DFT results

We ran r2SCAN+D3(BJ) on Ge3S5Se (space group P3m1, no. 156) (remark: without LO-TO splitting) and found that its highest zone-center phonon is 408 cm-1.
When Ga2AsSb (space group P3m1) (at 4 GPa) is calculated with r2SCAN meta-GGA (remark: without LO-TO splitting), the highest zone-center phonon is 274 cm-1.
When MoTi5 (space group P-1, no. 2) is calculated with HSE06 hybrid DFT (remark: without LO-TO splitting), the highest zone-center phonon is 267 cm-1.
When NiScSn (space group F-43m, no. 216) is calculated with GGA-PBEsol (remark: without LO-TO splitting), the highest zone-center phonon is 228 cm-1.
We ran GGA-PBEsol on Ge2HgPdY (space group I-4m2, no. 119) (constrained to the YPdZnGe2 lattice) (remark: without LO-TO splitting) and found that its highest zone-center phonon is 337 cm-1.
We ran r2SCAN meta-GGA on Ga2AlP3 (space group C222) (remark: without LO-TO splitting) and found that its highest zone-center phonon is 451 cm-1.
When chalcopyrite Ga0.5Al0.5N (-0.75% biaxial strain parallel to (001)) is calculated with PET-OMat-S (machine-learned potential) (remark: without LO-TO splitting), the highest zone-center phonon is 707 cm-1.
When BiNbZr (space group I4/mmm, no. 139) is calculated with GGA-PBEsol (remark: without LO-TO splitting), the highest zone-center phonon is 217 cm-1.